Calculated properties

a-HfO2 with a surface OH coverage of 6.7 per nm², reaction O-H* + Si3H8 → O-SiH2(SiH3)* + SiH4, 1.19 nm² cell, gas at 10 Pa
functional: transition-state theory on rev-vdW-DF2//r2SCAN+rVV10
remark: this method missed its lab check on sticking probabilities; one patch of a glass that a learned potential made; with estimated vibrations
log10 of the net rate per site in s⁻¹ at 150 °C, for this reaction in the absence of competing ones: -8.3
log10 of the net rate per site in s⁻¹ at 250 °C, for this reaction in the absence of competing ones: -7.2
log10 of the net rate per site in s⁻¹ at 350 °C, for this reaction in the absence of competing ones: -6.4
log10 of the net rate per site in s⁻¹ at 450 °C, for this reaction in the absence of competing ones: -5.8